Computed values

formula, space group, system, functional, remark, result
m-HfO₂, -, "iron interstitial (Feᵢ), most favourable atomic arrangement for each defect charge", DD-r²SCAN, the supercell may bias an open shell's anisotropy; not checked against measurements, "dE_f/dε_∥ ((001) biaxial strain, tension positive, charge state +3, EF = E_VBM) -137 meV/%; formation energy strain slope, uniaxial tension ∥ [100], q = +3, EF − E_VBM = 0 14 meV/%"
rutile O₂Sn, "P4₂/mnm, #136", "tantalum–vacancy defect pair (Ta_Sn–V_Sn), most favourable atomic arrangement for each defect charge", HSE, the supercell may bias an open shell's anisotropy; not checked against measurements, "dE_f/dε_∥ ((001) biaxial strain, tension positive, charge state -2, EF = E_VBM) -177 meV/%; dE_f/dε for uniaxial stress ∥ [100] (ε > 0 in tension, q = -2, EF = E_VBM, min. over orientations) -47 meV/%; formation energy change per unit tensile strain under [100] uniaxial stress, highest value over orientations, q = -2, EF at the valence band maximum -27 meV/%"
bixbyite In2O3, Ia-3, "Mg on In's site next to Mo on In's site, in its lowest form at each charge", r²SCAN, the supercell may bias an open shell's anisotropy; not checked against measurements, "lowest (most negative or least positive) strain derivative of the formation energy among defect orientations, (001) biaxial tension, charge state +1, Fermi level at the valence band maximum 56 meV/%; biaxial strain coefficient of the defect formation energy ((001) plane, tensile positive), highest value over all orientations, charge state +1, Fermi energy at the valence-band edge 102 meV/%; dE_f/dε for uniaxial stress ∥ [110] (ε > 0 in tension, q = +1, EF = E_VBM, min. over orientations) 6 meV/%; formation energy change per unit tensile strain under [110] uniaxial stress, highest value over orientations, q = +1, EF at the valence band maximum 36 meV/%"